crystal  space group  system  method  remark  surface energy per unit area [J m⁻²]
(10-11) Ba3MoN3 surface  P6_3/m  -  r²SCAN  -  0.63
SrPdPtAs2  P21/c  (10-2) surface  r2SCAN+rVV10  -  0.90
(0 0 1) Mn2Pd9Sb surface  P4/mmm  -  r²SCAN  -  1.29
(1 0 3) PrZnGa3 surface  I-4m2  -  r²SCAN  -  0.87
(0 1 1) TlIn2GaSe4 surface  I222  -  r2SCAN+rVV10  may be polar  0.57
(0 0 1) Cu2CdGeTeSe3 surface  Cm  -  r2SCAN+rVV10  may be polar  0.86
(1 1 1) TbCuAsH surface  P4/nmm  -  r²SCAN  -  1.18
(1 0 0) CuSc2Se4 surface  Fd-3m  differently terminated  r2SCAN+rVV10  -  0.72
(10-10) SrAg4Cd surface  P-6m2  -  GGA-PBEsol  -  0.81
CuSn2As3  Cc  (110) surface  r2SCAN+rVV10  -  0.78
Mg3CdO4  Pmn21  (110) surface  r²SCAN  -  1.35
(1 1 0) Sc2AlSi surface  Amm2  -  r²SCAN  -  1.37
Sr2ScNbO6  P21/c  (11-2) surface  r²SCAN  -  1.35
(10-11) CaCu4P2 surface  R-3m  -  r²SCAN  -  0.98
(0001) BaGeTeO6 surface  P312  -  r²SCAN  -  0.94
(1 0 1) BeSiSb2 surface  I-42d  -  r²SCAN  -  0.83
(1 0 0) FeCrTeO6 surface  P-42_1m  -  r²SCAN  -  1.36
(1 0 0) CuMnVO4 surface  Cmcm  -  r2SCAN+U  -  0.67
(1 1 0) LiSrIn4 surface  Immm  -  r²SCAN  -  0.62
monticellite (CaMgSiO4)  Pnma  (121) surface  r²SCAN  -  1.37
(21-30) Ti5BSb3 surface  P6_3/mcm  -  r²SCAN  -  1.24
TiPd2Al3  P4/mmm  (103) surface  r²SCAN  -  1.52
(0 0 1) SrSc2S4 surface  Pnma  -  r²SCAN  -  0.77
(1 0 0) GdMoO5 surface  P2_1/c  -  r²SCAN  -  0.52
(2 0 1) MgCuSb surface  Pnma  -  r²SCAN  -  0.63
Sc2GeTe4  C2/m  (001) surface  r2SCAN+rVV10  -  0.39
(2 1 0) Al5Se8 surface  F-43m  -  r²SCAN  perhaps lowered by a distortion  0.19
Hg4CdTeSe4  I-4m2  (118) surface  r²SCAN  -  0.24
(1 3 1) HfCrB4 surface  Cmmm  -  GGA-PBEsol  -  2.74
SrNi2Al9  P6/mmm  (20-21) surface, no spin  r²SCAN  -  1.00
(0 1 0) Zn2GaO2N surface  Cmc2_1  -  r²SCAN  -  1.29
(1 1 1) CaBi4O9 surface  P2/c  -  r2SCAN+rVV10  -  0.66